Calculated properties

Calculations on a surface Mo atom (bonded to O and 10 Mo, and to O of the adsorbate; 1.1 Å below the adsorbate-free surface's top heavy atom) beside intact adsorbed HCOOH on Mo(110)-(2×1) with 0.5 ML of O in threefold hollow sites (adsorption density 0.89 nm⁻²) with r2SCAN on r2SCAN+rVV10 geometries (remark: at best metastable, as a reacted form is lower) yield a net Bader charge of the molybdenum atom in the ground state of 0.51 e and a Bader charge of Mo with the core hole (hole charge included) of 0.07 e.